First-principles data

Within BEEF-vdW, the CSi$_{4}$(1 0 1) surface (I4$_{1}$/amd) (slab thickness = 10.4 Å) (remark: doubtful: it includes the strain energy of another functional's geometry) is found to have a specific surface energy of 1.17 J/m2.

the Au$_{2}$Ge$_{2}$MgSr(11$\bar{2}$0) surface (P$\bar{3}$m1) (slab thickness = 8.9 Å) was studied in r2SCAN+SOC (remark: doubtful), where its density of states within about 0.2 eV of the Fermi energy equals 0.457 states/eV per atom.

The (010) surface of CoFe (Cmme) (5.9 Å film) was studied in DFT (PBEsol), where its density of states within about 0.2 eV of the Fermi energy equals 0.967 states/eV per atom, its spin polarisation in the vicinity of the Fermi level equals -66.92 % and its highest spin moment of any atom equals 2.719 Bohr magnetons.

The Au$_{\mathrm{Rh}}$ defect in As$_{2}$NbRh (Pnma) (1 in every 8 substituted) was studied in DFT (PBEsol), where its ΔE$_{sub}$ equals 1.22 eV.

The Ta$_{\mathrm{Ge}}$ defect in Heusler Co$_{2}$GeMn (x_Ta = 25%) was studied in DFT (PBEsol), where its a-axis length equals 5.721 Å, its avg. dopant–NN distance (8 neighbors) equals 2.496 Å and its volume change per atom equals 3.632 %.

the O$_{4}$SrTe(0 0 1) surface (Pbcn) (slab thickness = 7.6 Å) was studied in r2SCAN+D3(BJ)-ATM, where its specific surface energy equals 1.02 J/m2.

Neutral vanadium on the Zn site (next to 2 Cu, 2 V and 8 Zn) in CuVZn$_{6}$ (P4/mmm) (32-atom host supercell) was studied in DFT (PBEsol), where its density of states within about 0.4 eV of the Fermi energy equals 0.480 states/eV per atom.

Within DFT-LDA, BaInPt$_{4}$ (F$\bar{4}$3m) (remark: doubtful) is found to have a density of states within about 0.4 eV of the Fermi energy of 0.372 states/eV per atom.

AlMgZn (P$\bar{6}$2m) was studied in MS-PBEl, where its density of states within about 0.4 eV of the Fermi energy equals 0.333 states/eV per atom.

The Si$_{\mathrm{Ga}}$ defect (site 2 of 3) in AgGa$_{4}$Ge$_{3}$Sr$_{2}$ (C222) (1 in every 12 substituted) was studied in r2SCAN meta-GGA, where its density of states within about 0.4 eV of the Fermi energy equals 0.302 states/eV per atom.

AuCu4Mg4 (I4/mmm) was studied in HSE06 hybrid DFT, where its cell volume per atom equals 15.9 A^3/atom.

Within HSE06 hybrid DFT, the Al$_{\mathrm{Pb}}$ defect (site 2 of 2) in Pb$_{2}$SeTe (C2/m) (1 in every 18 substituted) is found to have a calculated energy gap between occupied and unoccupied states of 0.000 eV.

The (110) surface of Ag2Cu7 (I4/mmm) (7.7 Å film) was studied in MEAM (force field), where its specific surface energy equals 1.15 J/m2.

MgPb$_{2}$Sn$_{3}$Te$_{6}$ (C2/m) was studied in HSE06 hybrid DFT, where its calculated max. energy gap near E$_{F}$ equals 0.743 eV and its calculated energy gap between occupied and unoccupied states equals 0.743 eV.

Bi$_{2}$Ra$_{2}$Zn (Ibam) was studied in r2SCAN meta-GGA, where its CBM effective mass equals 0.55 mₑ.

Within r2SCAN+D3(BJ), the CuPt$_{4}$Sn(1 0 0) surface (C2/m) (slab thickness = 8.8 Å) is found to have a specific surface energy of 1.89 J/m2.

Within DFT (PBEsol), a neutral Se vacancy in Cu2ZnSiSe2Te2 (Fmm2) (32-atom cell, from the pure elements) is found to have a defect formation enthalpy ΔH$_{f}$ of 2.61 eV.

Within r2SCAN+rVV10, the Li$_{\mathrm{Ge}}$ defect in GeSe$_{2}$ (I$\bar{4}$2d) (1 in every 10 substituted) is found to have a ΔE$_{sub}$ of 1.56 eV.

Within HSE06 hybrid DFT, LiNaRb$_{2}$Te$_{2}$ (P$\bar{4}$m2) is found to have a cell volume per atom of 35.3 A^3/atom.

the BRbS$_{2}$(10$\bar{1}$0) surface (R$\bar{3}$c) (slab thickness = 7.6 Å) was studied in HSE06 hybrid DFT, where its calculated band gap equals 3.80 eV.

The (0001) surface of Ti3Mo2 (R-3m) (9.1 Å film) was studied in EAM (force field), where its specific surface energy equals 1.79 J/m2.

Within MS-PBEl, Ba3CaRu4O12 (Amm2) is found to have a density of states within about 0.4 eV of the Fermi energy of 0.337 states/eV per atom, a spin polarisation in the vicinity of the Fermi level of -48.14 % and a highest spin moment of any atom of 1.349 Bohr magnetons.

Within BEEF-vdW, the H$_{\mathrm{i}}^{×}$ defect in AlCo$_{5}$MoTa (Amm2) (32-atom host supercell) (remark: doubtful: the cells may be in different spin or electronic states, so their differences needn't come from the stated change) is found to have a density of states within about 0.4 eV of the Fermi energy of 0.854 states/eV per atom.

the Br$_{6}$Cs$_{2}$Mn(1 1 1) surface (Fm$\bar{3}$m) (slab thickness = 12.2 Å) was studied in r2SCAN+rVV10, where its highest spin moment of any atom equals 3.272 Bohr magnetons.